Within rev-vdW-DF2, tantalum diselenide (R-3m) (+1.12% shear strain between [1-100] and [11-20]) is found to have a lowest optical phonon at the zone centre (negative if imaginary) of 147.0 cm⁻¹.